DFT results

Measurements on bulk Si (cubic, Fd-3m) find a band gap of 1.12 eV (298 K). According to HSE06, the (110) surface of diamond cubic Si in Fd-3m (3.8 Å film, hydrogen-capped) has a calculated band gap of 2.88 eV.
At the HSE06@PBE level, BaPbSn2O6 in Fm-3m shows a calculated band gap of 2.88 eV.